Simulation summary

Within Tersoff (force field), SiGe [Cm] (-3% uniaxial strain along [100]) is found to have an energy relative to the unstrained structure of 8.454 meV per atom and a uniaxial stress σ (positive in tension) of -4.155 GPa. Within DFT-PBEsol, a sheet of SnSe (-1% biaxial strain in its plane) is found to have an energy relative to the unstrained structure of 2.489 meV per atom and a mean in-plane stress (σ_xx + σ_yy)/2 (negative in compression) of -0.887 N/m. Within MACE-MPA-0 (machine-learned potential), Sr2WO5 [Pnma, No. 62] (+3% biaxial strain parallel to (001)) is found to have an energy relative to the unstrained structure of 11.55 meV per atom and an average in-plane normal stress (+ tensile, − compressive) of 2.979 GPa. Within DFT-PBE, GeSi11 [Cm, No. 8] (+3.6% biaxial strain parallel to (001)) is found to have an energy relative to the unstrained structure of 28.58 meV per atom and an average in-plane normal stress (+ tensile, − compressive) of 5.855 GPa. B1 barium monoselenide (+2.4% (001) biaxial strain, out-of-plane dimension fixed) was studied in rev-vdW-DF2, where its energy relative to the unstrained structure equals 12.29 meV per atom and its average in-plane normal stress (+ tensile, − compressive) equals 2.097 GPa. Cd6TeS3Se2 [Cm] (+1% biaxial strain in the (001) plane) was studied in MACE-MPA-0 (machine-learned potential), where its energy relative to the unstrained structure equals 1.010 meV per atom and its average in-plane normal stress (+ tensile, − compressive) equals 0.555 GPa. CsCl-type CoFe (under uniaxial strain of -1% in the [110] direction) was studied in CHGNet 0.3.0 (machine-learned potential), where its energy relative to the unstrained structure equals -1.238 meV per atom and its uniaxial stress σ (positive in tension) equals 2.430 GPa. MgZn3O4 [Pmm2, No. 25] (+1.6% [100] uniaxial strain, lateral dimensions fixed) was studied in DFT-PBE, where its energy relative to the unstrained structure equals 1.832 meV per atom and its uniaxial stress σ (positive in tension) equals 3.177 GPa. Co4GeSi3 [R3, No. 146] (+1.5% (0001) biaxial strain, out-of-plane dimension fixed) was studied in DFT-r2SCAN, where its energy relative to the unstrained structure equals 7.698 meV per atom and its average in-plane normal stress (+ tensile, − compressive) equals 7.333 GPa. GaAlN2 [P3m1, No. 156] (+2% biaxial strain parallel to (0001)) was studied in DFT-PBEsol, where its energy relative to the unstrained structure equals 11.21 meV per atom and its average in-plane normal stress (+ tensile, − compressive) equals 8.221 GPa. Within DFT-PBE, In6NP3Sb2 [P3m1, No. 156] (under uniaxial strain of -0.8% in the [1-100] direction) is found to have an energy relative to the unstrained structure of 0.318 meV per atom and a uniaxial stress σ (positive in tension) of -0.442 GPa. Within PBE+D3(BJ), 1T-SnSSe (+1.2% biaxial strain parallel to (0001)) is found to have an energy relative to the unstrained structure of 2.672 meV per atom and an average in-plane normal stress (+ tensile, − compressive) of 1.452 GPa.